First-principles data

| Crystal | Symmetry | Functional | Effective mass of electrons [m_0] |
|---|---|---|---|
| C4H3KN2O4 | C2/c, no. 15 | r²SCAN+rVV10 | 5.40 |
| TlMn(BO3)2 | P-1, no. 2 | r²SCAN+U | 3.90 |